1. cadmoselite (CdSe), neutral Vac_Cd, 36-atom cell: PBE+D3(BJ) calculated largest spacing between adjacent energy levels near the Fermi level 0.783 eV, calculated energy of the lowest unoccupied state relative to the highest occupied state 0.000 eV; vs expt.: undoped CdSe (α, P63mc): band gap = 1.74 eV (298 K)